Calculated properties

gaseous Zn(OH)(Me-amd), name: (N,N'-dimethylacetamidinato)(hydroxo)zinc by ωB97M-V//ωB97X-D3(BJ) (remark: not checked against measurements; the ion is at best metastable) → negative-ion vertical detachment energy 0.62 eV
gaseous (CF3)2C=CH2, name: hexafluoroisobutene by B2GP-PLYP-D3(BJ)//ωB97X-D3(BJ) (remark: not checked against measurements) → negative-ion vertical detachment energy 0.90 eV
gaseous SnMe3(OSiH3), name: trimethyl(siloxo)tin by B2GP-PLYP-D3(BJ)//ωB97X-D3(BJ) (remark: not checked against measurements; the ion is at best metastable) → negative-ion vertical detachment energy 1.65 eV
gaseous CHFClI, name: chlorofluoroiodomethane by CCSD(T)//ωB97X-D3(BJ) (remark: not checked against measurements; not a one-electron transition, so may not be a spectrum's first strong band) → negative-ion vertical detachment energy (ion made up of loosely held fragments) 3.39 eV
gaseous MoCpCl(CO)2, name: dicarbonylchloro(cyclopentadienyl)molybdenum by B2GP-PLYP-D3(BJ)//ωB97X-D3(BJ) (remark: not checked against measurements) → negative-ion vertical detachment energy 2.55 eV
gaseous MoO(Me-amd)2, name: bis(N,N'-dimethylacetamidinato)oxomolybdenum by r²SCAN-D4//ωB97X-D3(BJ) (remark: not checked against measurements; the ion is at best metastable) → negative-ion vertical detachment energy 0.42 eV
gaseous CoCl(CO)3, name: tricarbonylchlorocobalt by B2GP-PLYP-D3(BJ)//ωB97X-D3(BJ) (remark: not checked against measurements; spin-contaminated) → negative-ion vertical detachment energy 1.99 eV
gaseous RhF5, name: rhodium pentafluoride by B2GP-PLYP-D3(BJ)//ωB97X-D3(BJ) (remark: not checked against measurements; spin-contaminated) → negative-ion vertical detachment energy 6.24 eV
gaseous BF3(SMe2), name: (dimethyl sulfide)trifluoroboron by ωB97M-V//ωB97X-D3(BJ) (remark: not checked against measurements; spin-contaminated) → negative-ion vertical detachment energy (ion made up of loosely held fragments) 4.04 eV
gaseous Me2S2, name: dimethyl disulfide by B2GP-PLYP-D3(BJ)//ωB97X-D3(BJ) (remark: not checked against measurements) → negative-ion vertical detachment energy 1.72 eV
gaseous NClBr, name: bromochloronitrogen by ωB97M-V//ωB97X-D3(BJ) (remark: not checked against measurements; spin-contaminated) → negative-ion vertical detachment energy (ion made up of loosely held fragments) 3.67 eV
gaseous MeNO2, name: nitromethane by ωB97M-V//ωB97X-D3(BJ) (remark: not checked against measurements) → negative-ion vertical detachment energy 1.05 eV
gaseous Sc(OMe), name: methoxoscandium by CCSD(T)//ωB97X-D3(BJ) (remark: not checked against measurements) → negative-ion vertical detachment energy 0.53 eV
gaseous Mo(NCMe)2, name: bis(acetonitrile)molybdenum by r²SCAN-D4//ωB97X-D3(BJ) (remark: not checked against measurements) → negative-ion vertical detachment energy 1.45 eV
gaseous ScBr, name: scandium monobromide by CCSD(T)//ωB97X-D3(BJ) (remark: not checked against measurements) → negative-ion vertical detachment energy 1.44 eV
gaseous SiHMeCl2, name: dichloro(methyl)silane by r²SCAN-D4//ωB97X-D3(BJ) (remark: not checked against measurements; the ion is at best metastable) → negative-ion vertical detachment energy 2.39 eV
gaseous IrCp(CNMe), name: (cyclopentadienyl)(methyl isocyanide)iridium by PBE0-D3(BJ)//ωB97X-D3(BJ) (remark: not checked against measurements) → negative-ion vertical detachment energy 1.63 eV
gaseous Pt(MeCp), name: (methylcyclopentadienyl)platinum by ωB97M-V//ωB97X-D3(BJ) (remark: not checked against measurements; includes a large, rough spin-orbit shift) → vertical photodetachment energy of the anion in its rearranged form 1.60 eV
gaseous Ni(NMe2)2, name: bis(dimethylamido)nickel by PBE0-D3(BJ)//ωB97X-D3(BJ) (remark: not checked against measurements) → negative-ion vertical detachment energy 1.25 eV
gaseous Ti(MeCp)I3, name: triiodo(methylcyclopentadienyl)titanium by ωB97M-V//ωB97X-D3(BJ) (remark: not checked against measurements; far from the other functionals; probably a little low, as the bonds to iodine come out too short) → negative-ion vertical detachment energy 2.98 eV
gaseous SiHF3, name: trifluorosilane by CCSD(T)//ωB97X-D3(BJ) (remark: not checked against measurements; the ion is at best metastable) → negative-ion vertical detachment energy 1.78 eV
gaseous CrOF2, name: difluorooxochromium by r²SCAN-D4//ωB97X-D3(BJ) (remark: not checked against measurements; the double hybrid and the other functionals disagree) → negative-ion vertical detachment energy 2.44 eV
gaseous InMe2I, name: iododimethylindium by CCSD(T)//ωB97X-D3(BJ) (remark: not checked against measurements; probably a little low, as the bonds to iodine come out too short) → negative-ion vertical detachment energy 1.81 eV
gaseous FeOCl, name: chlorooxoiron by r²SCAN-D4//ωB97X-D3(BJ) (remark: not checked against measurements) → negative-ion vertical detachment energy 2.57 eV